Within DFT (r2SCAN), the (010) surface of Co3Ga (space group Pmmn) (ending in half a plane of Co over CoGa) is found to have a surface energy σ of 1.95 J/m2.
a (101)-oriented double perovskite Sr<sub>2</sub>CoOsO<sub>6</sub> surface (space group I4/m) (terminated by half a layer of Co over O) was studied in DFT (r2SCAN), where its surface energy σ equals 1.12 J/m2.